Simulation summary

NiCoScF7 (space group Cc) was studied in r²SCAN+U, where its largest atomic moment equals 2.61 μB, its magnetisation equals 0.00 T and its lead of parallel spins over the best other order equals -9 meV per magnetic atom.

Li7Mn20O40 (space group Cm) was studied in r²SCANh (remark: the magnetic order is undecided), where its largest atomic moment equals 3.87 μB, its magnetisation equals 0.19 T and its lead of parallel spins over the best other order equals -11 meV per magnetic atom.

Within r²SCAN+U, SrFe2O4 (space group P21) is found to have a formation energy of -2.15 eV/atom.

As1 Cl5 Li8 (space group C2/m, No. 12) was studied in r²SCAN+rVV10, where its volume equals 19.7 Å³/atom.

Within HSE06, Cs1 Ge1 H3 K4 N2 O3 (space group P1, No. 1) is found to have a calculated band gap of 3.87 eV.

Within r²SCAN, Ba1 Fe2 N4 Ni2 (space group P4/nbm, No. 125) is found to have a formation energy of -0.15 eV/atom.

The (10-17) surface plane of Bi2 Cd1 In1 Sr1 (space group R-3m, No. 166) was studied in r²SCAN, where its work function equals 3.85 eV.

Within r²SCAN, rutile TiO2 is found to have a net magnetic moment of 0.00 μB/atom.

Au1 Fe1 Ni2 (space group Cmcm, No. 63) was studied in r²SCAN, where its density equals 12.06 g/cm³, its energy above competing phases equals 19 meV/atom, its cohesive energy equals 4.42 eV/atom and its states at Fermi level equals 0.51 per eV per atom.

Within r²SCAN+U, BaNi2HfO6 (space group P1) is found to have a volume of 12.1 Å³/atom.

Within r²SCAN+rVV10, Nb2S5 (space group Cm) is found to have a density of 3.86 g/cm³, an energy above competing phases of 44 meV/atom, a cohesive energy of 5.17 eV/atom and a states at Fermi level of 0.20 per eV per atom.

Within r²SCAN, the (20-1) surface of In2Ti2O7 (space group C2/m) is found to have a surface energy of 1.11 J/m2.